{"formula": "Cu5AlS4", "sg": "#82", "xc": "r2SCAN", "crystallographic density D_x [g/cm³]": 3.91, "energy relative to competing phases [meV atom⁻¹]": 146, "cohesive energy per atom [eV atom⁻¹]": 3.86}